Q: What does r2SCAN give for orthorhombic EuPdCd (Pnma, orthorhombic)?
A: The D(EF) is 0.59 per eV per atom.

Task: estimate the r2SCAN result for cubic PdPtIn2 (Fm-3m, cubic).
Answer: D(EF) 0.31 per eV per atom

Q: What does r2SCAN give for LaAg2In2 (I4/mmm)?
A: The D(EF) is 0.55 per eV per atom.

Task: estimate the r2SCAN result for tetragonal Sc4FeAg3 (P4/mmm, tetragonal).
Answer: D(EF) 0.86 per eV per atom

Q: What does r2SCAN give for rhombohedral ZrTa2Mn9 (R-3m, rhombohedral)?
A: The D(EF) is 0.60 per eV per atom.

Q: What does r2SCAN give for tetragonal CaMg2 (I4/mmm, tetragonal)?
A: The D(EF) is 0.46 per eV per atom.

Task: estimate the r2SCAN result for orthorhombic CaSc5In6 (Immm, orthorhombic).
Answer: D(EF) 0.53 per eV per atom

Task: estimate the r2SCAN result for Ti6V7 (R-3m).
Answer: D(EF) 1.69 per eV per atom